Simulation summary

transition-state theory with Eckart tunneling on PBE0-D3(BJ)//ωB97X-D3(BJ) run on protonolysis reaction SiH(CH3)(NH2)2(g) + NH3(g) → SiH(NH2)3(g) + CH4(g) (remark: the same calculation in ωB97M-V missed its lab check on rates) finished: log10 of the rate constant in cm³ molecule⁻¹ s⁻¹ (100 °C, high-pressure limit) = -36.1, log10 of the rate constant in cm³ molecule⁻¹ s⁻¹ (200 °C, high-pressure limit) = -31.7, log10 of the rate constant in cm³ molecule⁻¹ s⁻¹ (300 °C, high-pressure limit) = -28.7, log10 of the rate constant in cm³ molecule⁻¹ s⁻¹ (400 °C, high-pressure limit) = -26.6